Calculated properties

Calculations on the ligand transfer O* + GeF4 → O-GeF3* + F*, which hands F to a top Mo atom (originally bonded to 6 O) on clean (010)-oriented α-MoO₃ slab (in-plane supercell area: 1.29 nm2) with HSE06-D3(BJ)//r2SCAN+rVV10 (remark: not checked against measurements; the slab may be too thin) yield an adsorption energy before reaction (negative if bound) of -0.29 eV and a reaction energy (from the separated reactants to the product) of 0.49 eV.
Calculations on a shorted parallel-plate capacitor made of (0001)-oriented WZ Zn₀.₆₇Mg₀.₃₃O and (001)-oriented, aluminum-terminated CoAl electrodes (8 cation planes thick, ordered alloy with zigzag chains of the rarer cation, CsCl-type CoAl strained to fit the film, single domain, planes counted from the interface that the polarization points away from) with r2SCAN+rVV10 (remark: not checked against measurements; an interface reacted) yield a density of states at the Fermi level in cation plane 1 of 0.0068 per eV per cation, a density of states at the Fermi level in cation plane 2 of 0.0077 per eV per cation, a density of states at the Fermi level in cation plane 3 of 0.011 per eV per cation, a density of states at the Fermi level in cation plane 4 of 0.012 per eV per cation, a density of states at the Fermi level in cation plane 5 of 0.010 per eV per cation and a density of states at the Fermi level in cation plane 6 of 0.0072 per eV per cation.